Calculated properties

transition-state theory on r2SCAN+rVV10 predicts that the reaction O-Cu(dmap)* + H2O → O-Cu(OH)* + Hdmap (co-reactant's ligand exchange; following O-H* + Cu(dmap)2 → O-Cu(dmap)* + Hdmap; the grafted Cu is bonded to one O and one OH of the surface; dmap = 1-dimethylamino-2-propoxo) on hydroxylated α-cristobalite SiO₂(101) with 4.9 single silanols per nm² (1.63 nm² cell) (remark: this method missed its lab check on barriers; the products lie above the transition state; the reference surface relaxed to a lower form) has a log10(rate/s⁻¹) per free site from the gas at 1 Torr, 100 °C of -1.1, a log10(rate/s⁻¹) per free site from the gas at 1 Torr, 200 °C of -0.5, a log10(rate/s⁻¹) per free site from the gas at 1 Torr, 300 °C of -0.1, a log10(rate/s⁻¹) per free site from the gas at 1 Torr, 400 °C of 0.3, a log10 of the surface reaction rate constant in s⁻¹, starting from the adsorbed state, at 100 °C of 1.0 and a log10 of the surface reaction rate constant in s⁻¹, starting from the adsorbed state, at 200 °C of 3.5. DD-PBE0 on HSE06 geometries predicts that Sn on P's site in zinc-blende GaP in F-43m (charge 0, spin 1/2, about C1 symmetry, nucleus: P with 4 Ga at 2.35 to 2.37 Å, 3.84 Å from the atom with the most spin) (remark: the isotropic part lacks core polarization) has a ³¹P isotropic hyperfine interaction a_iso of 29.5 MHz and an axial hyperfine parameter b of phosphorus-31 (with A∥ = a + 2b) of 16.6 MHz. DFT (r2SCAN) predicts that the vacancy-N pair (V_La–N_O) in hexagonal lanthanum sesquioxide (charge +2, at a 4-fold site of O, C1 symmetry) has a ⟨d(N–O)⟩ over 2 O neighbors of the defect N of 1.262 angstrom and a net integrated spin magnetization of 0 Bohr magnetons. hybrid DFT (HSE06) predicts that the O-O pair (Oᵢ–Oᵢ) in ferroelectric orthorhombic hafnium(IV) oxide (charge +1, spin 1/2, about C1 symmetry, nucleus: O with 1 O at 1.32 Å and 2 Hf at 2.15 to 2.18 Å, part of the defect and with the most spin) (remark: this charge is never the stable one; the electron may be partly the host's own) has a ¹⁷O Fermi contact term of -48.3 MHz, an anisotropic ¹⁷O hyperfine coupling constant b (A∥ = a + 2b) of -94.7 MHz, a net spin within the atom's Voronoi cell of 0.521 electrons, a net s-electron spin within the atom's projector augmented-wave sphere of 0.009 electrons and a p-orbital spin population in the atom's PAW sphere of 0.453 electrons. r2SCAN+rVV10 predicts that a shorted capacitor of monoclinic (P21/c) Hf₀.₅Zr₀.₅O₂ (001) between O-ended RuO₂(100) electrodes (8 cation planes thick, ordered alloy, clamped to the polar phase's lattice, twofold axis a along the polar phase's long axis, rutile RuO2 strained to fit the film, abrupt single-domain model) (remark: not checked against measurements) has a zero-field surface-normal polarization of the local structure at mid-thickness (cubic fluorite taken as P = 0) of 0.0 μC cm⁻², a D-field in the middle of the film of 0.0 μC cm⁻² and a relative change in out-of-plane lattice spacing from bulk to film center at the same in-plane lattice of 0.3 %. r2SCAN with a full core hole predicts that an O atom (of a hydroxyl; neighbours Ga at 1.86 Å (which has 4 O), Zn at 2.02 Å (5 O); H at 0.969 Å; 0.97 Å from the defect) at interstitial H (charge +1; as a hydroxyl; nearest metals Ga at 2.3 Å, Zn at 2.5 Å, Ga at 2.5 Å, Ga at 2.5 Å and Zn at 2.8 Å) in a-InGaZnO (In:Ga:Zn = 1:4:1) (remark: such values missed their lab check; a learned potential made the glass) has an O K-edge absorption onset shift relative to the same atom without the defect of 1.64 eV and a shift of the intensity-weighted mean energy of the O K-edge absorption vs. the same atom with the defect absent of 0.48 eV. r2SCAN + T-matrix predicts that substitutional Pt on the Al site in alpha-aluminum(III) oxide in R3̄c (charge +1) (remark: not checked against measurements; the defect's scattering is probably a little low; a charged defect's resonance can depend on the cell's size) has a lowest resonance frequency in phonon scattering from the phase shifts, including broad resonances of 4.8 THz. PBEsol on HSE06 geometries gives Cd on In's site in bixbyite In2O3 in Ia-3 (charge 0, spin 1/2, on the In site with 6 O at a mean 2.19 Å, about C2 symmetry, nucleus: In with 6 O at 2.17 to 2.19 Å, 2.19 Å from the atom with the most spin, mean of 2 alike) (remark: the isotropic part lacks core polarization) an indium-115 isotropic HFC constant of -48.8 MHz and an axial component of the ¹¹⁵In hyperfine tensor, (A∥ − a_iso)/2 of 1.52 MHz.